DFT results

With DFT (LDA), we obtain for a sheet of CrGaSe3 [P21/m] (1 layer) (remark: doubtful: it includes the strain energy of another functional's geometry) a ΔEf of -0.39 eV atom⁻¹.